Computed values

At the r²SCAN+rVV10 level, monoclinic Y$_{6}$SnAs$_{2}$Te$_{3}$ (C2/m, monoclinic) shows an electron occupation of the 4d subshell per yttrium atom of 2.0, an electron occupation of the 5s subshell per tin atom of 1.3, an occupied Sn 5s band center relative to the Fermi level of -7.56 eV, an electron occupation of the 5p subshell per tin atom of 3.2, an occupied Sn 5p band center relative to the Fermi level of -1.83 eV and an electron occupation of the 4s subshell per arsenic atom of 1.5.
At the r²SCAN+U level, monoclinic RbCrMoF$_{6}$ (C2/c, monoclinic) shows an average QTAIM charge of Rb of 0.94 e, an average QTAIM charge of Cr of 1.60 e, an average QTAIM charge of Mo of 2.15 e and an average QTAIM charge of F of -0.78 e.
At the r²SCAN+rVV10 level, triclinic C$_{17}$H$_{11}$Cl$_{2}$N$_{3}$Zn (P$\bar{1}$, triclinic) shows a volume per atom of 10.9 Å3/atom.
According to r²SCAN+U, rhombohedral RbMn$_{3}$(CO$_{3}$)$_{4}$ (R32, rhombohedral) has a magnetic polarization J of 0.71 T and a spin polarisation P(E$_{F}$) of 100 %.
At the r2SCAN meta-GGA level, monoclinic LaIn$_{3}$S$_{6}$ (P2$_{1}$/m, monoclinic) shows an average electron effective mass of 0.25 mₑ.
At the r2SCAN meta-GGA level, tetragonal Cu$_{2}$AuAsS$_{4}$ (I$\bar{4}$2m, tetragonal) shows a calculated fundamental gap including spin–orbit effects of 0.00 eV.
At the r2SCAN meta-GGA level, Y3Ru (Cmcm) shows a shear modulus of 24.3 GPa, an elastic modulus of 63.4 GPa, a transverse contraction ratio of 0.30, a mass density of 5.67 g/cc, an inverse volume compressibility of 52.4 GPa and a universal anisotropy factor A$_{U}$ of 0.45.
According to r²SCAN+rVV10, monoclinic PdIrSe$_{4}$ (P2/m, monoclinic) has a nearest-neighbour Ir–Se distance of 2.47 Å and a nearest-neighbour Pd–Se distance of 2.50 Å.